First-principles data

PBE+D3(BJ) predicts that Ag7In3 (P3m1) (-0.75% (0001) biaxial strain) has a density of states within about 0.2 eV of the Fermi level of 0.328 states/eV per atom and a mean in-plane stress, positive in tension of -1.087 GPa.

GGA-PBEsol predicts that Ga5N2P3 (Imm2) has a density of states within about 0.2 eV of the Fermi level of 0.008 states/eV per atom.

rev-vdW-DF2 predicts that WMoSe4 (P-6m2) (-1% biaxial strain in the (0001) plane) has a lowest optical phonon at the zone centre (negative if imaginary) of 24.44 cm⁻¹.

PET-OMat-S (machine-learned potential) gives Al3SbAs2 (Imm2) a lowest optical phonon at the zone centre (negative if imaginary) of 75.12 cm⁻¹.